Computed values

xenotime erbium(III) phosphate
functional: r²SCAN
remark: 4f levels left out
calculated Eg: 6.94 eV

Pb4ZnTe5 (space group P3m1)
functional: r²SCAN with spin-orbit coupling
linear-in-k spin-splitting parameter of the valence band edge from r²SCAN: 2.83 eV Å
valence-band-edge valley splitting calculated with r²SCAN: 0.000 meV

Cd2ZnGe3O9 (space group P-3)
functional: r²SCAN
ion-clamped dielectric constant (r²SCAN): 4.15

Zr₅Si₃O (space group P6₃/mcm, no. 193)
functional: phonons alone in r²SCAN, at 300 K
electron mean free path at 300 K: 5.2 nm